Hf3NiSi4 (#6) by MACE-MPA-0 (machine-learned potential) (remark: without LO-TO splitting) -> highest optical phonon frequency at Γ 404 1/cm
Ga2PAs (#160), constrained to the In2PAs lattice by DFT-PBE -> frequency of the lowest Γ-point optical mode (negative values denote imaginary frequencies) 73.25 1/cm